According to r²SCAN+rVV10, C22H22O4 [P-1] has an electron DOS effective mass of 4.9 m_e, a CB effective density of states at 300 K of 2.7e+20 cm⁻³, a gap to the next-higher conduction band of 1.74 eV, a hole effective mass of 2.8 m_e, a hole DOS effective mass of 2.7 m_e and a hole effective density of states (Nv) at 300 K of 1.1e+20 cm⁻³.

At the r²SCAN+rVV10 level, monoclinic Se4SnTl2U [P2/m, monoclinic] shows an electron DOS effective mass of 1.7 m_e, a CB effective density of states at 300 K of 5.8e+19 cm⁻³, a separation between the lowest conduction band and the next one of the same spin of 0.14 eV, a spin splitting between the conduction band edges of 0.52 eV, a hole effective mass of 0.50 m_e and a hole DOS effective mass of 0.41 m_e.